formula & symmetry & case & theory & result \\
\hline
Cr₁₁FeSi₂₄ & C222, #21 & - & r²SCAN & bulk modulus 211 GPa \\
Au₃₁NiP₂₈PbSb₄Tl₁₅ & Pm, #6 & - & LDA & average volume per atom 20.6 Å³/atom \\
Li2SiS3 & Cmc21 & (100) surface & r²SCAN+rVV10 & ionization potential (IP) 6.09 eV \\
Nb3S4 & Pnnm & - & r²SCAN+rVV10 & bulk modulus 123 GPa \\